Within EAM (force field), TaPt [P4/nmm, #129] (+1.5% biaxial strain in the (100) plane) is found to have a lowest optical phonon at the zone centre (negative if imaginary) of 85.72 cm⁻¹.